| formula | symmetry | theory | remark | energy of formation [eV/atom] |
|---|---|---|---|---|
| tetragonal CLaMo₂Si₂ | P4/mmm, #123 | DFT (PBEsol) | - | -0.55 |
| Mo8Rh4Al3Ni | I4/mmm | DFT (PBEsol) | - | -0.14 |
| tetragonal Mn₂Pd₃ | I4/mmm, #139 | TM | not the ground state; doubtful: it includes the strain energy of another functional's geometry | -0.20 |
| HfNAt | Pmmn | SCAN+rVV10 | doubtful: it includes the strain energy of another functional's geometry | -1.67 |
| orthorhombic AsB₄Ga₂Sb₅ | Pmm2, #25 | BEEF-vdW | doubtful: it includes the strain energy of another functional's geometry | 0.30 |
| ScLiHfSe4 | Imma | vdW-DF-cx | doubtful: it includes the strain energy of another functional's geometry | -1.48 |
| cubic CuIr₂NiTi₁₂ | Fm3̄, #202 | MACE-MPA-0 (machine-learned potential) | - | -0.35 |
| monoclinic Sb₆Y₅Zr | C2/m, #12 | DFT (PBEsol) | - | -1.11 |
| trigonal Ag₂LiPt₉ | P3̄m1, #164 | DFT (PBEsol) | - | -0.10 |
| Cd5STe4 | I-4m2 | r2SCAN+SOC | doubtful: it includes the strain energy of another functional's geometry | -0.59 |
| triclinic BaI₄ | P1̄, #2 | DFT-LDA | doubtful: it includes the strain energy of another functional's geometry | -1.47 |
| tetragonal Pd₂Sc₃ | P4/mbm, #127 | BLYP | doubtful: it includes the strain energy of another functional's geometry | -0.79 |
| tetragonal Au₃Ti₂ | P4/nmm, #129 | r2SCAN meta-GGA | doubtful: it includes the strain energy of another functional's geometry | -0.48 |
| monoclinic Ga₂SSeTe | Cc, #9 | SevenNet-0 (machine-learned potential) | - | -0.56 |
| hexagonal TiV₂ | P6₃/mmc, #194 | r2SCAN meta-GGA | - | 0.08 |
| AgSnCrSe3 | Cmcm | DFT (PBEsol) | - | -0.30 |